DFT results

CdMnS2 in C2/m, +2% biaxial strain in the (001) plane by DFT-PBE -> net magnetization 0.0 Bohr magnetons per atom
Co2GeSi2 in I4/mmm by DFT-PBEsol -> formation enthalpy -0.1 eV/atom